Simulation summary

r2SCAN gives MgCl2O8 in #14 a vibrational free energy (50 K) of 95 meV/atom, a vibrational free energy (100 K) of 93 meV/atom, a vibrational free energy (200 K) of 84 meV/atom, a vibrational free energy (298 K) of 68 meV/atom, a vibrational free energy (600 K) of -11 meV/atom and a vibrational free energy (1000 K) of -165 meV/atom. r2SCAN+U gives VLi2F6 in #136 a vibrational free energy (50 K) of 59 meV/atom, a vibrational free energy (100 K) of 58 meV/atom, a vibrational free energy (200 K) of 49 meV/atom, a vibrational free energy (298 K) of 32 meV/atom, a vibrational free energy (600 K) of -59 meV/atom and a vibrational free energy (1000 K) of -235 meV/atom. r2SCAN predicts that Sr2AgSbO6 in P21/c has a vibrational free energy (50 K) of 59 meV/atom, a vibrational free energy (100 K) of 57 meV/atom, a vibrational free energy (200 K) of 46 meV/atom, a vibrational free energy (298 K) of 26 meV/atom, a vibrational free energy (600 K) of -70 meV/atom and a vibrational free energy (1000 K) of -255 meV/atom. r2SCAN gives ScYGdSbO7 in #74 a vibrational free energy (50 K) of 65 meV/atom, a vibrational free energy (100 K) of 63 meV/atom, a vibrational free energy (200 K) of 54 meV/atom, a vibrational free energy (298 K) of 37 meV/atom, a vibrational free energy (600 K) of -50 meV/atom and a vibrational free energy (1000 K) of -222 meV/atom. r2SCAN+rVV10 gives Mg2BaSb2 in #139 a vibrational free energy (50 K) of 25 meV/atom, a vibrational free energy (100 K) of 19 meV/atom, a vibrational free energy (200 K) of -7 meV/atom, a vibrational free energy (298 K) of -43 meV/atom, a vibrational free energy (600 K) of -199 meV/atom and a vibrational free energy (1000 K) of -464 meV/atom. r2SCAN predicts that PbAlIO6 in P312 has a vibrational free energy (50 K) of 73 meV/atom, a vibrational free energy (100 K) of 71 meV/atom, a vibrational free energy (200 K) of 62 meV/atom, a vibrational free energy (298 K) of 46 meV/atom, a vibrational free energy (600 K) of -39 meV/atom and a vibrational free energy (1000 K) of -204 meV/atom. r2SCAN predicts that Nb5SrO8 in #83 has a vibrational free energy (50 K) of 61 meV/atom, a vibrational free energy (100 K) of 60 meV/atom, a vibrational free energy (200 K) of 50 meV/atom, a vibrational free energy (298 K) of 33 meV/atom, a vibrational free energy (600 K) of -56 meV/atom and a vibrational free energy (1000 K) of -231 meV/atom. r2SCAN+rVV10 gives NaBNH5 in Pbca a vibrational free energy (50 K) of 202 meV/atom, a vibrational free energy (100 K) of 201 meV/atom, a vibrational free energy (200 K) of 195 meV/atom, a vibrational free energy (298 K) of 184 meV/atom, a vibrational free energy (600 K) of 131 meV/atom and a vibrational free energy (1000 K) of 22 meV/atom. r2SCAN predicts that TiLaAsO2 in #63 has a vibrational free energy (50 K) of 47 meV/atom, a vibrational free energy (100 K) of 45 meV/atom, a vibrational free energy (200 K) of 32 meV/atom, a vibrational free energy (298 K) of 10 meV/atom, a vibrational free energy (600 K) of -97 meV/atom and a vibrational free energy (1000 K) of -297 meV/atom. r2SCAN predicts that RuScSi in #189 has a vibrational free energy (50 K) of 46 meV/atom, a vibrational free energy (100 K) of 45 meV/atom, a vibrational free energy (200 K) of 34 meV/atom, a vibrational free energy (298 K) of 13 meV/atom, a vibrational free energy (600 K) of -90 meV/atom and a vibrational free energy (1000 K) of -284 meV/atom. r2SCAN+rVV10 gives C4H14F2N2O10P2U2 in #2 a vibrational free energy (50 K) of 183 meV/atom, a vibrational free energy (100 K) of 181 meV/atom, a vibrational free energy (200 K) of 174 meV/atom, a vibrational free energy (298 K) of 162 meV/atom, a vibrational free energy (600 K) of 104 meV/atom and a vibrational free energy (1000 K) of -13 meV/atom. r2SCAN+rVV10 gives BiZnCa2As in #11 a vibrational free energy (50 K) of 23 meV/atom, a vibrational free energy (100 K) of 17 meV/atom, a vibrational free energy (200 K) of -8 meV/atom, a vibrational free energy (298 K) of -45 meV/atom, a vibrational free energy (600 K) of -201 meV/atom and a vibrational free energy (1000 K) of -468 meV/atom. r2SCAN gives Al3Y5C4 in #127 a vibrational free energy (50 K) of 54 meV/atom, a vibrational free energy (100 K) of 52 meV/atom, a vibrational free energy (200 K) of 41 meV/atom, a vibrational free energy (298 K) of 22 meV/atom, a vibrational free energy (600 K) of -76 meV/atom and a vibrational free energy (1000 K) of -263 meV/atom. r2SCAN predicts that CrAlGa2Se6 in #15 has a vibrational free energy (50 K) of 31 meV/atom, a vibrational free energy (100 K) of 27 meV/atom, a vibrational free energy (200 K) of 7 meV/atom, a vibrational free energy (298 K) of -24 meV/atom, a vibrational free energy (600 K) of -160 meV/atom and a vibrational free energy (1000 K) of -401 meV/atom. r2SCAN predicts that WCa2SrN4 in #31 has a vibrational free energy (50 K) of 64 meV/atom, a vibrational free energy (100 K) of 61 meV/atom, a vibrational free energy (200 K) of 50 meV/atom, a vibrational free energy (298 K) of 31 meV/atom, a vibrational free energy (600 K) of -63 meV/atom and a vibrational free energy (1000 K) of -244 meV/atom. r2SCAN gives Zn3CdO4 in #156 a vibrational free energy (50 K) of 55 meV/atom, a vibrational free energy (100 K) of 52 meV/atom, a vibrational free energy (200 K) of 39 meV/atom, a vibrational free energy (298 K) of 18 meV/atom, a vibrational free energy (600 K) of -84 meV/atom and a vibrational free energy (1000 K) of -277 meV/atom. r2SCAN+rVV10 gives Bi2Ca4Te in #122 a vibrational free energy (50 K) of 21 meV/atom, a vibrational free energy (100 K) of 15 meV/atom, a vibrational free energy (200 K) of -11 meV/atom, a vibrational free energy (298 K) of -49 meV/atom, a vibrational free energy (600 K) of -210 meV/atom and a vibrational free energy (1000 K) of -482 meV/atom. r2SCAN gives mohite (SnCu2S3) a vibrational free energy (50 K) of 34 meV/atom, a vibrational free energy (100 K) of 30 meV/atom, a vibrational free energy (200 K) of 11 meV/atom, a vibrational free energy (298 K) of -19 meV/atom, a vibrational free energy (600 K) of -151 meV/atom and a vibrational free energy (1000 K) of -385 meV/atom. r2SCAN+rVV10 gives Tl2PdCl4 in P4/mmm a vibrational free energy (50 K) of 22 meV/atom, a vibrational free energy (100 K) of 14 meV/atom, a vibrational free energy (200 K) of -16 meV/atom, a vibrational free energy (298 K) of -57 meV/atom, a vibrational free energy (600 K) of -225 meV/atom and a vibrational free energy (1000 K) of -509 meV/atom. r2SCAN+rVV10 predicts that CuAlTe2 in Pm has a vibrational free energy (50 K) of 25 meV/atom, a vibrational free energy (100 K) of 17 meV/atom, a vibrational free energy (200 K) of -10 meV/atom, a vibrational free energy (298 K) of -49 meV/atom, a vibrational free energy (600 K) of -209 meV/atom and a vibrational free energy (1000 K) of -482 meV/atom. r2SCAN gives AuOF in #148 a vibrational free energy (50 K) of 60 meV/atom, a vibrational free energy (100 K) of 56 meV/atom, a vibrational free energy (200 K) of 41 meV/atom, a vibrational free energy (298 K) of 18 meV/atom, a vibrational free energy (600 K) of -89 meV/atom and a vibrational free energy (1000 K) of -286 meV/atom. r2SCAN+rVV10 gives AlLaBa2S5 in #36 a vibrational free energy (50 K) of 34 meV/atom, a vibrational free energy (100 K) of 30 meV/atom, a vibrational free energy (200 K) of 11 meV/atom, a vibrational free energy (298 K) of -19 meV/atom, a vibrational free energy (600 K) of -151 meV/atom and a vibrational free energy (1000 K) of -385 meV/atom. r2SCAN predicts that La3Si6N11 in P4bm has a vibrational free energy (50 K) of 94 meV/atom, a vibrational free energy (100 K) of 93 meV/atom, a vibrational free energy (200 K) of 87 meV/atom, a vibrational free energy (298 K) of 75 meV/atom, a vibrational free energy (600 K) of 9 meV/atom and a vibrational free energy (1000 K) of -130 meV/atom. r2SCAN+U gives In2FeBiO6 in #146 a vibrational free energy (50 K) of 55 meV/atom, a vibrational free energy (100 K) of 53 meV/atom, a vibrational free energy (200 K) of 42 meV/atom, a vibrational free energy (298 K) of 22 meV/atom, a vibrational free energy (600 K) of -76 meV/atom and a vibrational free energy (1000 K) of -264 meV/atom.